Computed values

When tetragonal MgAg6Al in P4/mmm is calculated with PET-MAD-S 1.6 (machine-learned potential), the compression modulus is 78 GPa.